Simulation summary

| formula | symmetry | theory | Fermi-level DOS projected onto Au 5d orbitals (per eV per Au atom) | Fermi-level DOS projected onto Sb 5s orbitals (per eV per Sb atom) | Fermi-level DOS projected onto Sb 5p orbitals (per eV per Sb atom) |
|---|---|---|---|---|---|
| Au5Sb | No. 12 | DFT-r2SCAN | 0.083 | 0.045 | 0.47 |